Simulation summary

formula, symmetry, system, functional, calculated band gap [eV], experiment
antifluorite K2O, Fm-3m, +0.8% uniaxial strain along [111], LDA, 2.36, -
Ti₂Ag, No. 139, +1% equibiaxial strain in (001), r2SCAN, 0.00, -
gallium nitride (GaN), No. 194, -, r2SCAN, 1.84, "GaN (wurtzite, P63mc): band gap = 3.44 eV (300 K)"
TiPbPBr, -, "sheet, on the lattice of ZrPbPBr", HSE06, 0.00, -
In₃Bi, No. 225, -, PBE+D3(BJ), 0.00, -
MgSn₃O₄, No. 8, -, GW (G0W0 from PBE), 1.75, -
WSTe, P-3m1, -, PBE+D3(BJ), 0.25, -
HfNiGe2, Pmmn, -, revPBE, 0.00, -
Hf₂ZrTiO₈, No. 82, -, PBEsol, 3.45, -
WRuS4, P21/c, at 5 GPa, PBE, 0.00, -
SnZnO2, P4mm, -, HSE06@PBE, 2.21, -
Cs₂Nb₂I₃Br₃, No. 38, -1% equibiaxial strain in (001), HSE06@PBE, 1.44, -